DFT results

Crystal & System & Theory & Remark & Stable charge state throughout the Si band gap [e] \\
\hline
an O vacancy near the interface of SiO2 on Si(001) & 5.4 Å into the amorphous SiO2 from interface 2, at a site bonded to 2 Si & HSE & one site in one model; shallow levels aren't counted & 0.00 \\